First-principles data

Task: estimate the DFT-PBEsol result for a scandium aluminate(100) slab [#12] (12.5 Å thick layer) (remark: doubtful: it includes the strain energy of another functional's geometry).
Answer: surface energy per unit area 0.62 J m⁻²

Q: What does PET-MAD-S 1.6 (machine-learned potential) give for an InGaAsSb(100) slab [#25] (15.3 Å thick layer)?
A: The surface energy per unit area is 0.48 J m⁻².

Task: estimate the MEAM (force field) result for a PtCu₄(001) slab [#71] (6.6 Å thick layer).
Answer: surface energy per unit area 1.36 J m⁻²

Q: What does DFT-r2SCAN give for a half-Heusler LuAuSn(110) slab (9.4 Å thick layer) (remark: doubtful: it includes the strain energy of another functional's geometry)?
A: The surface energy per unit area is 1.37 J m⁻².

Q: What does MACE-MPA-0 (machine-learned potential) give for a Mo₃CrN₄(112̄0) slab [#187] (5.6 Å thick layer)?
A: The surface energy per unit area is 1.88 J m⁻².

Task: estimate the DFT (LDA) result for the (110) surface of NbO [Pm-3m] (6.9 Å film).
Answer: surface energy per unit area 3.13 J m⁻²

Task: estimate the DFT-r2SCAN result for a LaY₃O₆(112̄0) slab [#156] (3.7 Å thick layer).
Answer: surface energy per unit area 1.20 J m⁻²

Q: What does PET-MAD-S 1.6 (machine-learned potential) give for a WMo₂(001) slab [#69] (6.7 Å thick layer)?
A: The surface energy per unit area is 3.01 J m⁻².

Task: estimate the DFT (LDA) result for a CoPdGe₂(001) slab [#4] (14.6 Å thick layer) (remark: doubtful: it includes the strain energy of another functional's geometry).
Answer: surface energy per unit area 1.10 J m⁻²

Q: What does PET-OMat-S (machine-learned potential) give for a Fe₂Co₅(100) slab [#12] (4.1 Å thick layer)?
A: The surface energy per unit area is 2.33 J m⁻².

Task: estimate the DFT-PBE result for a Sr₄As₂O(100) slab [#139] (7.3 Å thick layer).
Answer: surface energy per unit area 0.77 J m⁻²

Q: What does DFT-PBEsol give for a magnesium metasilicate(100) slab [#12] (6.3 Å thick layer) (remark: doubtful: it includes the strain energy of another functional's geometry)?
A: The surface energy per unit area is 0.26 J m⁻².